compound & space group & system & functional & result & experimental value \\
\hline
KAlF4 & Cmmm, no. 65 & - & GW (G0W0@PBE) & calculated E_gap 11.00 eV & - \\
Rb2TiF6 & P-3m1, no. 164 & - & r2SCAN meta-GGA & density 3.853 g/cm3; mean distance to the closest neighbouring atom 2.115 Å; unit-cell parameter a 5.907 Å; lattice parameter c 4.746 Å; mean distance between the rubidium site and the 12 closest atoms 2.994 Å & density = 3.6 g/cm³ \\
half-Heusler TbNiSb & - & - & HSE03 & calculated E_gap 0.32 eV & - \\
Ag3In4 & Amm2, no. 38 & - & DFT (PBEsol) & calculated E_gap 0.00 eV & - \\
GaSe & - & 2D slab & DFT (PBE) & enthalpy of formation -0.60 eV/atom & - \\
Ag2Sc2TeSe3 & Fmm2, no. 42 & - & r2SCAN meta-GGA & cell volume per atom 29.1 A^3/atom & - \\
BaSrNiSbO6 & F-43m, no. 216 & - & r2SCAN meta-GGA & calculated E_gap 0.00 eV & - \\
Ti3Co3PbSi2 & P-62m, no. 189 & - & optB86b-vdW & enthalpy of formation -0.48 eV/atom & - \\